Formula; Space group; Case; Functional; Remark; Result
sandwich of non-crystalline Al2O3 between molybdenum (110) slabs enriched in oxygen by 6.2 atoms per nm²; -; "O atom (bonded to 2 Al at 1.72 to 1.86 Å and 1 La at 2.29 Å; bonded to the added La; 3.5 Å into the amorphous Al2O3 from the electrode's outer plane) at La on Al's site (2.4 Å into the amorphous Al2O3 from the electrode's outer plane) in a stack"; r2SCAN; "one small model of the interface; the stack has a lower, rebuilt form"; "Bader atomic charge QB(O) in the electronic ground state -1.61 e; electron gain on the core-hole atom in bands within about 1 eV of the Fermi level 0.00"
bare AlN(10-10); -; "C atom (in C8H24N4Ta; bonded to 3 H and N; C-N 1.46 Å; one of 2 alike) of reacted Ta(NMe2)5 (split into C8H24N4Ta (on Al and N) and C2H6N (on Al)), coverage 0.59 per nm²"; HSE06 ΔSCF on r2SCAN+rVV10 geometries; "its lab check passed, but had no case like this; other products may be lower"; C 1s core ionization energy (relative to the vacuum level of the surface with no adsorbate, calibrated using one experimental peak) 292.17 eV
O-O-bond-conserving cleavage of the Si-N bond of Si(NH2)2F-N(SiH3)2 by anionic HO2⁻ in water (cluster model of silicon nitride); -; extra explicit waters: 3, etchant: 1 M, mechanism: associative; LC-ωPBE-D3(BJ)/SMD//B3LYP-D4; this method missed its lab check; "Gibbs energy of the third reaction intermediate (adduct) minus the summed Gibbs energies of the individual reactants at 25 °C -34.5 kJ mol⁻¹; G(TS4) − G(separated reactants) for H transfer at 25 °C -14.3 kJ mol⁻¹; ΔG(INT4) vs. separated reactants (adduct, 25 °C) -11.1 kJ mol⁻¹; Gibbs energy of TS-5 relative to the free reactants, Si-N breaks and H transfer, at 25 °C 44.6 kJ mol⁻¹; Gibbs free energy change from the separated reactants to the product complex at 25 °C -25.9 kJ mol⁻¹"
Ti; P63/mmc; free-standing 1.78 nm thick (10-11) film, 16 atomic layers, both faces Ti-terminated and cut 0.37 Å above the next layer, 300 K, current along [11-2-3]; PBEsol on rescaled r2SCAN geometries; "not checked against measurements; functionals differ widely on its moments"; "ballistic conductance normalised to width 9.37 G₀/nm; specific ballistic conductance Gb/A 0.412 ×10¹⁵ S/m²; area-normalized ballistic conductance relative to bulk 0.577; fraction of bulk conductivity at the same constant scattering time 0.288; majority-spin fraction of the ballistic conductance 47 %"
bare tetragonal SrTiO3(001), SrO-ended; -; ordered monolayer of the amine C4H11N (R-NH2 → RNH2*, R = butyl), 4.95 molecules per nm², 3 per cell; rev-vdW-DF2; "this kind of calculation missed its lab check; such tilts were far too large"; mean polar angle of the tail axes w.r.t. the surface normal 35.7 degrees
hydroxylated m-HfO2(-111) with 2.3 terminal OH, 2.3 bridging OH and 2.3 H2O per nm²; -; "surface Hf atom (bonded to 6 O, and to O of the adsorbate; 2.0 Å below the adsorbate-free surface's top heavy atom) beside intact adsorbed H2O, 0.76 nm⁻² coverage"; PBEsol ΔSCF on r2SCAN+rVV10 geometries; "its lab check passed, but had no case like this; its calibration, in a metal, may not carry over; less sure for a transition metal in a compound"; Hf 4f7/2 core ionization energy (relative to the vacuum level of the surface with no adsorbate, calibrated using one experimental peak) 20.75 eV
cubic scandium(III) oxide; -; tantalum at the scandium position, Wyckoff position 24d, coordinated by 6 O at an average distance of 2.12 Å; DD-RSH-CAM; -; "nearest-neighbor Ta-O distance (charge state +2) 1.96 Å; off-center displacement of Ta (charge state +2) 0.03 Å; nearest-neighbor Ta-O distance (charge state +1) 1.99 Å; off-center displacement of Ta (charge state +1) 0.03 Å; nearest-neighbor Ta-O distance (charge state 0) 1.97 Å; off-center displacement of Ta (charge state 0) 0.40 Å"
WF6 on the 0.25 ML fcc-O (2×2) precovered Pt(111) surface; -; adsorbed without dissociation, 0.94/nm²; rev-vdW-DF2; not checked against measurements; adsorption energy (negative if bound) -0.29 eV
monoclinic zirconium oxide; #14; niobium at the zirconium position paired with yttrium at the zirconium position, charge 0, atom: Y with 7 O at 2.16 to 2.33 Å, part of the defect; HSE06 ΔSCF on r2SCAN geometries; such values missed their lab check, which had only other elements; Y 3d core-level binding energy shift relative to substitutional Y on the Zr site in charge state -1 0.29 eV
amorphous In-Ga-Zn-O (In:Ga:Zn = 5:1:6); -; "In atom (bonded to 6 O; 3.90 Å from the defect) at an O vacancy holding one H (charge +1; as H on metal; the missing O was bonded to 1 In and 2 Zn; nearest metals Zn at 1.9 Å, Zn at 2.0 Å, In at 2.3 Å, Zn at 2.8 Å and Zn at 3.1 Å)"; HSE06 on r2SCAN geometries; "such values missed their lab check, which had only other elements; a learned potential made the glass; includes a lasting rearrangement of the glass"; ¹¹⁵In NMR quadrupolar coupling parameter C_Q 109 MHz
rutile germanium oxide; -; calcium at the germanium position; r2SCAN with HSE06 band edges + a polaron self-interaction correction; such peaks were too low in GaN; peak photon energy emitted if electron capture by the -1 charge state is radiative 1.26 eV
TiN/o-Hf0.5Zr0.5O2/TiN stack in short circuit ((001)-oriented Pca2_1 film, Ti-terminated (111) electrodes); -; 8 cation planes (ordered alloy), rock-salt TiN under strain to fit the film, abrupt single-domain interfaces, polarization taken relative to cubic fluorite, Ta for the metal of the electrode's first plane at the top interface, polarized toward the top interface; RPBE on r2SCAN+rVV10 geometries; "not checked against measurements; the reference film became distorted at an interface"; top-interface electron barrier change from the unmodified interface 0.85 eV
(101) surface of α-cristobalite SiO2 with 4.9 Q³ silanols/nm²; -; band of the Si-O stretch of OH bonded to Si (one mode per cell) at the reacting site after the step O-H* + Hf(OEt)4 → O-Hf(OEt)3* + EtOH, cell covering 1.6 square nanometres; PBEsol; the product may have lower forms; average bond length for the stretching mode 1.621 Å
the gas-phase protolysis GaH(C2H5)2 + H2 → GaH2(C2H5) + C2H6; -; -; ωB97X-D3(BJ); -; "d(Ga-C) for the reacting bond of reactant 1 1.97 Å; Ga–C Mayer bond order in the first reactant (reacting bond) 1.01; q(Ga) (Hirshfeld, reactant 1) 0.46 e; length of the reacting H–H bond in the second reactant 0.76 Å; Mayer bond index of the reacting H–H bond of the second reactant 1.00"
ZnF2 surface with (110) orientation; -; reaction Zn* + NMe3(g) → Zn(NMe3)* at a top Zn atom (originally bonded to 5 F), simulation cell with a 1.65 nm² cross-section parallel to the surface; RPBE//r2SCAN+rVV10; not checked against measurements; ligand uptake energy (negative = exothermic) -0.41 eV
disilicon dinitride oxide (Si2N2O); -; primary Si recoil, sinoite structure, c < b < a, PKA bonded to 3 N and 1 O, 200-atom cell, 0 K, recoil along [0.4 -1 0.14], 32° from the nearest bond direction, impact parameter 0.5 Å to the Si atom 3.0 Å ahead, single trajectory at E_PKA = 56.3 eV; r2SCAN molecular dynamics; -; "PKA displacement magnitude Δr(t = 3.44 fs) 0.65 Å; PKA displacement magnitude Δr(t = 5.24 fs) 0.95 Å; PKA displacement magnitude Δr(t = 7.24 fs) 1.23 Å; PKA displacement magnitude Δr(t = 11.14 fs) 1.70 Å; PKA displacement magnitude Δr(t = 17.09 fs) 2.11 Å; PKA displacement magnitude Δr(t = 24.18 fs) 2.19 Å"